First-principles data

Crystal  Space group  Case  Method  Result
SnGe5SeTe5  Cm, no. 8  -  r2SCAN  volume 28 Å³ per atom
Pt2SnHfS8  P2/m, no. 10  (001)-plane biaxial strain: +2%, cell clamped out of plane  r2SCAN+rVV10  density of states within about 0.4 eV of the Fermi level 0.201 states/eV per atom; energy relative to the unstrained cell 10.61 meV/atom; mean in-plane stress, positive in tension 3.880 GPa
ZnTiF6 (zinc fluorotitanate)  P-31c, no. 163  -  SevenNet-0 (machine-learned potential)  shear modulus (Hill average) 26.46 GPa; Young's modulus (Hill average) 59.10 GPa; elastic constant C11 50.31 GPa; elastic constant C12 3.24 GPa; elastic constant C13 12.36 GPa; elastic constant C33 86.37 GPa
FeYGe  P4/nmm, no. 129  -  r2SCAN  volume 18 Å³ per atom